Computed values

formula, system, method, remark, net growth per cycle (GPC) of Rh at 300 °C [atoms/nm²], net growth per cycle (GPC) of Rh at 400 °C [atoms/nm²]
plasma-free ALD of Rh metal on Rh(100) with [RhCl(CO)₂]2 and H₂, "doses: 10 Pa for 2 s then 100 Pa for 10 s, with 5 s purges", a mean-field microkinetic model on optB88-vdW//rev-vdW-DF2 (worse than guessing on published processes), "this model missed its lab check; the model has no sink for the precursor's carbon, so any that stays limits growth; unlimited, CVD-like growth from an endless supply of gas", 67, 1900